Q: What does rev-vdW-DF2 give for the reaction C2* → 2 C* on Al/Cu-terminated η2-CuAl(001) (axes b < c < a) (remark: not checked against measurements)?
A: The ΔE_rxn (species adsorbed separately) is 0.72 eV.

Q: What does RPBE give for Al in place of Cu at a Σ5 symmetric tilt grain boundary in FCC Cu (boundary plane (210), tilt axis [001]) (areal density of 1 Al per 0.14 nm² of interface, extension normal to the interface at 0 K, in-plane cell vectors frozen, 30-site bicrystal, minimum width 3.6 Å, interfaces 12 Å apart, strain relative to the Al-free bicrystal length, tensile stress positive)?
A: The normal traction at 18% strain is 14.4 GPa, the normal traction at 21% strain is 14.7 GPa, the normal traction at 22.5% strain is 14.8 GPa and the normal traction at 23.25% strain is 14.9 GPa.

Task: estimate the PBEsol on r2SCAN+rVV10 geometries result for a wurtzite Al0.67Sc0.33N(0001) thin-film capacitor with its top and bottom Mo(110) electrodes shorted together (8 cation planes thick, ordered alloy with zigzag chains of the rarer cation, bcc Mo strained to fit the film, abrupt single-domain model, with 1 N removed and 1 O added for each outermost cation at its top interface, at the bottom electrode) (remark: the same calculation in r2SCAN+rVV10 missed its lab check; includes any change in the interface's bonding).
Answer: n-type Schottky barrier for P away from the electrode relative to P toward it -0.56 eV

Task: estimate the harmonic transition-state theory on optB88-vdW//rev-vdW-DF2 result for splitting of Al(C2H5)3F* into Al(C2H5)2F* + C2H5* on the mixed aluminum/ruthenium-terminated RuAl(110) surface (remark: the same calculation in rev-vdW-DF2 missed its lab check on barriers; a bond is so stretched that an adsorbate may be little more than its pieces).
Answer: decadic logarithm of the forward rate coefficient in s⁻¹ at 200 °C 12.5, decadic logarithm of the forward rate coefficient in s⁻¹ at 300 °C 12.5 and decadic logarithm of the forward rate coefficient in s⁻¹ at 400 °C 12.6

Task: estimate the PBEsol on HSE06 geometries result for the complex formed by a tantalum dopant on a hafnium site and a lanthanum dopant on a zirconium site in HfZrO4 (HZO) (Pc) (polar orthorhombic phase, Hf and Zr in alternate (001) planes, charge +1, spin 1/2, about C1 symmetry, nucleus: Ta with 7 O at 1.93 to 2.24 Å, part of the defect, 5.12 Å from the atom with the most spin) (remark: transition-metal guests' couplings missed their lab check; a lower, rearranged state exists; the isotropic part lacks core polarization).
Answer: axial component b of the ¹⁸¹Ta hyperfine tensor (A∥ = A_iso + 2b) 0.18 MHz

Task: estimate the r2SCAN on HSE06 geometries result for Ag on Ti's site in tetragonal SrTiO3 (I4/mcm) (charge 0, spin 1/2, about C1 symmetry, nucleus: Ag with 6 O at 1.97 to 2.11 Å, part of the defect and with the most spin) (remark: this charge is never the stable one; some of the distortion may be the host's own).
Answer: net spin within the atom's Voronoi cell 0.362 electrons

Task: estimate the HSE06 on r2SCAN geometries result for an O atom (bonded to 3 In; 3.90 Å from the defect) at interstitial H (charge -1; as a hydroxyl; nearest metals Ga at 2.3 Å, In at 2.7 Å, In at 2.8 Å, In at 2.9 Å and In at 3.1 Å) in amorphous In-Ga oxide (In:Ga = 3:1) (remark: such values missed their lab check; a learned potential made the glass; metals trap two of the electrons, and in HSE06 such forms are almost never as stable as charge +1; includes a lasting rearrangement of the glass).
Answer: C_Q (e²qQ/h) of ¹⁷O -3.51 MHz

Q: What does PBEsol on HSE06 geometries give for Mn on Zr's site in monoclinic ZrO2 (P21/c) (charge -2, spin 5/2, about C1 symmetry, nucleus: O with 2 Zr at 1.98 to 2.01 Å and 1 Mn at 2.24 Å, 2.24 Å from the atom with the most spin)?
A: The ¹⁷O isotropic hyperfine coupling constant is -7.05 MHz, the axial component of the ¹⁷O hyperfine tensor, (A∥ − A_iso)/2 is -1.40 MHz, the eQV_zz/h at the ¹⁷O nucleus is 0.47 MHz and the net spin within the atom's Voronoi cell is 0.053 electrons.